DFT results

compound; symmetry; system; functional; remark; hole mass (harmonic mean over directions) [m_e]
BaSeSr₃Te₃; Amm2; -; DFT-PBEsol; -; 0.388
SrSnOSe2; P212121; -; DFT (r2SCAN); -; 0.759
LiSr2AuO4; P4/mmm; +2% biaxial strain in the (001) plane; WC; -; 1.325
BaSrMgS2I2; Cmcm; -; MVS; -; 0.815
scheelite-type GeO₄Zr; -; shear strain of +4.5% between the [100] and [001] directions; DFT (r2SCAN); doubtful; 1.372
Bi3NbO7; C2221; +0.8% biaxial strain in the (010) plane; DFT-PBEsol; doubtful; 1.284
As₄BeMgPbSn; C2; C2 site ordering; DFT (r2SCAN); doubtful: the gap is so narrow that the bands may be inverted; 0.109
Cd₄HgSe₆Zn; P1; -; DFT-PBEsol; doubtful: the gap is so narrow that the bands may be inverted; 0.084